We ran r²SCAN ΔSCF on r²SCAN+rVV10 geometries on a Si atom (in C4H10O2Si; bonded to 2 O, and to 2 O of the surface) of the adsorbed product of the step O-H* + O-Si(OEt)3* → (O)2Si(OEt)2* + EtOH (earlier: Si(OEt)4 binds at O-H and loses OEt as EtOH) on hydroxylated α-Al2O3(0001) surface with 15.3 bridging OH groups per nm² (coverage 0.73 per nm²) (remark: its lab check passed, but had no case like this; the product may have lower forms) and found that its Si 2p3/2 BE (vs. E_vac of the adsorbate-free surface, one-point calibration to experiment) is 106.42 eV.
We ran r²SCAN ΔSCF on r²SCAN+rVV10 geometries on a Si atom (bonded to 4 Br, and to O of the surface) of intact adsorbed SiBr4 on Ru(0001) surface with a 1/4 ML p(2×2) oxygen adlayer in hcp hollow sites (coverage 0.99 per nm²) (remark: its lab check passed, but had no case like this; at best metastable, as a reacted form is lower) and found that its Si 2p3/2 core-level binding energy relative to EF (calibrated against one experimental peak) is 102.17 eV.
When a surface Si atom (bonded to 2 Si, and to O of the adsorbate; 0.3 Å above the adsorbate-free surface's top heavy atom) beside reacted MoO2Cl2 (split into ClMoO2 (on Si) and Cl (on Si)) on bare Si(111), with adatoms and rest atoms (2×2) (coverage 0.65 per nm²) is calculated with HSE06 ΔSCF on r²SCAN+rVV10 geometries (remark: its lab check passed, but had no case like this; the real surface's full reconstruction is left out; other products may be lower; less sure, as electrons probably drifted into a level that the hole pulls down), the Si 2p3/2 BE (vs. E_vac of the adsorbate-free surface, one-point calibration to experiment) is 104.88 eV and the Si 2p3/2 binding energy shift relative to the substrate peak is 0.78 eV.
We ran r²SCAN ΔSCF on r²SCAN+rVV10 geometries on a surface Si atom (bonded to O and 2 C, and to Si of the adsorbate; 1.4 Å below the adsorbate-free surface's top heavy atom) beside reacted SiCl2 (turned into CH3Cl2Si (with CH3 from the slab, on Si)) on α-cristobalite SiO2(101) with OSiMe3 and OH coverages of 2.4 and 2.4 nm⁻² (coverage 0.61 per nm²) (remark: its lab check passed, but had no case like this; one of several forms of this termination; other products may be lower) and found that its Si 2p3/2 BE (vs. E_vac of the adsorbate-free surface, one-point calibration to experiment) is 105.69 eV, its Si 2p3/2 binding energy shift relative to the substrate peak is -2.15 eV, its Si 2p3/2 XPS shift due to initial-state effects, measured from the substrate's own peak is -1.46 eV and its screening component of the substrate-referenced silicon 2p3/2 binding-energy shift is -0.69 eV.